| Crystal | Space group | System | Method | Remark | Energy of substitution [eV] |
|---|---|---|---|---|---|
| NbMo2Si6 | C222 | hafnium-for-molybdenum substitution, 1 in 8 | PBEsol | - | 0.07 |
| Ba2NH | R3m | P substituting for N, 1 in 7 | r2SCAN+D3(BJ) | doubtful: it includes the strain energy of another functional's geometry | -0.31 |
| cubic diamond (C) | - | chlorine at a substitutional site, 1 in 54 | PET-OMat-S+D3(BJ) (machine-learned potential) | - | 9.38 |
| CuSn2 | Fm-3m | antimony-for-tin substitution, 1 in 16 | HSE06 | doubtful | 0.05 |
| HfZrAsP | P-6m2 | chlorine-for-phosphorus substitution, 1 in 8 | MACE-MPA-0 (machine-learned potential) | - | 1.95 |
| TaWMo2Se8 | Imm2 | V substituting for Mo, 1 in 4 | MACE-MPA-0 (machine-learned potential) | doubtful: it includes the strain energy of another functional's geometry | 0.22 |
| Na2AcSbTe4 | P2/m | bismuth-for-tellurium substitution (next to 2 Ac, 3 Na and 1 Sb), 1 in 16 | r2SCAN+D3(BJ)-ATM | - | 2.36 |
| KSb2Se4 | P-1 | S substituting for Se (site 1 of 4), 1 in 16 | PET-OMAD-S (machine-learned potential) | - | -0.07 |
| Ba3LaSn2O9 | P-3m1 | indium-for-tin substitution, 1 in 4 | WC | doubtful: it includes the strain energy of another functional's geometry | 2.28 |
| TiO2-II | - | lutetium-for-titanium substitution, 1 in 16 | HSE06 | doubtful: it includes the strain energy of another functional's geometry | 2.66 |
| FeSeS | P21/c | Sb substituting for S, 1 in 8 | WC | doubtful: it includes the strain energy of another functional's geometry | 1.89 |
| YAlGeO5 | Pbam | Cd substituting for Al, 1 in 4 | r²SCAN | doubtful | 8.36 |
| MgZn6Se5Te2 | R3m | gold-for-zinc substitution (site 2 of 6), 1 in 18 | r²SCAN | - | 1.59 |
| Ca2Ga2O5 | Ima2 | carbon-for-oxygen substitution (4-fold site), 1 in 20 | HSE06 | - | 8.10 |
| Sc5Si3 | P63/mcm | calcium-for-scandium substitution (8-fold site), 1 in 30 | r2SCAN+SOC | - | 1.24 |
| MgPtPd2 | P4/mmm | Cu substituting for Pd, 1 in 16 | HSE06 | - | 0.11 |
| Ca4LuB3O10 | Cm | germanium-for-boron substitution (site 2 of 2), 1 in 6 | PBEsol | - | 4.82 |
| rutile IrO2 | - | copper-for-iridium substitution, 1 in 16 | LDA | doubtful: it includes the strain energy of another functional's geometry | 1.11 |
| Nb5Si3 | P63/mcm | In substituting for Si, 1 in 12 | HSE06 | doubtful: it includes the strain energy of another functional's geometry | 2.29 |
| orthorhombic Cu2ZnSiS4 | - | tin-for-copper substitution, 1 in 8 | PET-OMat-S (machine-learned potential) | - | 1.90 |
| chalcopyrite AgInS2 | I-42d | aluminum-for-indium substitution, 1 in 8 | PBEsol | - | -1.24 |
| La2ZnN2 | I4/mmm | aluminum-for-zinc substitution, 1 in 5 | BEEF-vdW | - | -0.73 |
| NbCrN | P4/nmm | aluminum-for-chromium substitution, 1 in 8 | MACE-MPA-0 (machine-learned potential) | - | -0.03 |
| Sr2In3 | C2/m | Cd substituting for In (9-fold site), 1 in 18 | PBEsol | - | 0.26 |
| Hf3Si2 | P4/mbm | nickel-for-silicon substitution, 1 in 12 | HSE06 | - | 1.78 |
| SnPt2Se6 | - | In substituting for Sn in a sheet, 1 in 4 | vdW-DF-cx | doubtful: it includes the strain energy of another functional's geometry | 0.77 |
| chalcopyrite ZnGeAs2 | - | silicon-for-germanium substitution, 1 in 10 | PET-MAD-S 1.6 (machine-learned potential) | - | -0.21 |
| Ag2InGaSe2Te2 | C2 | bromine-for-selenium substitution, 1 in 8 | mBEEF | doubtful: it includes the strain energy of another functional's geometry | 0.54 |
| BaCaZnSe3 | Cmcm | La substituting for Ba, 1 in 6 | PBEsol | - | 1.00 |
| chalcopyrite CdSnP2 | I-42d | Au substituting for Cd, 1 in 8 | r²SCAN | - | 1.14 |
| RbLiCrO4 | P63 | nitrogen-for-oxygen substitution (5-fold site), 1 in 24 | PBEsol | - | 5.01 |
| Pt2NiAl3 | R3m | indium-for-aluminum substitution (site 1 of 3), 1 in 12 | HSE06 | doubtful: it includes the strain energy of another functional's geometry | 1.17 |